Computed values

formula, method, remark, barrier to niobium migration by an interstitial or interstitialcy mechanism along [3-50] [eV]
Nb diffusion along the Σ17 (530)[001] symmetric tilt grain boundary in bcc Mo, RPBE, the same calculation in r2SCAN missed its lab check; may depend on the cell's width, 1.91